Computed values

When InGa5As2P4 (space group #1) is calculated with PBE+D3, the hole mass (harmonic mean over directions) is 0.212 m_e.

We ran PBEsol on AgInGe2O6 (space group #148) (remark: doubtful) and found that its hole mass (harmonic mean over directions) is 2.551 m_e.

When In4Ga4S3Se5 (space group #6) is calculated with LDA, the hole mass (harmonic mean over directions) is 0.166 m_e.

When Pb3SnI8 (space group #10) is calculated with PBE+D3(BJ), the hole mass (harmonic mean over directions) is 1.041 m_e, the shear modulus (Hill average) is 6.42 GPa, the Young's modulus (Hill average) is 16.60 GPa and the Poisson's ratio (Hill average) is 0.294.

We ran r2SCAN on BaHfS3 (space group #62) (remark: doubtful) and found that its hole mass (harmonic mean over directions) is 0.413 m_e.

When RbKSn8P6O24 (space group #146) is calculated with r2SCAN, the hole mass (harmonic mean over directions) is 2.206 m_e and the energy of mixing from KSn4P3O12 and RbSn4P3O12 in the R3c structure is 0.117 meV/atom.

When a sheet of CrBr3 (space group R-3) (2 layers) is calculated with rev-vdW-DF2, the hole mass (harmonic mean over directions) is 2.556 m_e and the largest spin moment on one atom is 2.905 μB.

When Na2PtH4 (space group #139) is calculated with PBEsol (remark: doubtful), the hole mass (harmonic mean over directions) is 2.011 m_e.

When InGaO3 (space group #161) is calculated with PBEsol, the hole mass (harmonic mean over directions) is 1.506 m_e.

When a sheet of SnSb2Se2Te2 (space group #160) (1 layer) is calculated with PBE+D3(BJ), the hole mass (harmonic mean over directions) is 0.210 m_e.

When GeO (space group P4/nmm) is calculated with rev-vdW-DF2, the hole mass (harmonic mean over directions) is 1.349 m_e.

We ran LDA on BiOI (space group #62) and found that its hole mass (harmonic mean over directions) is 0.706 m_e.